Calculated properties

HSE06+BSE run on monoclinic KrF3 [P21/c] finished: binding energy of the lowest direct exciton = 3.817 eV, energy of the lowest bright exciton = 3.054 eV